DFT results

- InTe(111) (Fm-3m) on a CdF2(111) (Fm-3m) substrate: r²SCAN+rVV10 shortest interfacial contact distance 2.19 angstrom, interface dipole potential -0.351 eV
- Ruddlesden-Popper SrLa2Al2O7: r²SCAN volume 12.1 Å3/atom
- WC-type VN (P-6m2): r²SCAN magnetic moment 0.00 μ_B/atom
- Fm-3m CaF2(111) on R-3m NaErS2(0001): r²SCAN+rVV10 interfacial work of separation 0.506 J m-2, shortest interfacial contact distance 2.43 angstrom, interface dipole potential 1.04 eV
- Pna21 MgSiN2(010) on Pnna GeAsSe(001): r²SCAN+rVV10 with HSE06 band edges VBM of MgSiN2 relative to GeAsSe -0.176 eV, CBM of MgSiN2 relative to GeAsSe 3.13 eV
- CaTa on amorphous ZrO2: r²SCAN (remark: a learned potential made the glass) Φ_m of the separated electrode 2.96 eV, unrelaxed W_ad 3.42 J m-2
- CaS(100) (Fm-3m) deposited on LaAsTe(001) (Pnma): r²SCAN+rVV10 with HSE06 band edges VBM of CaS relative to LaAsTe -2.02 eV, CBM of CaS relative to LaAsTe 0.920 eV
- TiTa2C (P4/nmm): GGA-PBEsol G 84 GPa, modulus of elasticity in tension 223 GPa